DFT results

compound & symmetry & functional & net magnetization [μ_B/atom] \\
\hline
AlGaCo & Pnma, orthorhombic & r2SCAN & 0.00 \\
SrSbO$_3$ & P2$_1$/c, monoclinic & r2SCAN & 0.00 \\
tau-Al$_2$Co$_{21}$B$_6$ & - & r2SCAN & 0.90 \\
Mg$_7$SiN$_6$ & Ibam, orthorhombic & r2SCAN & 0.00 \\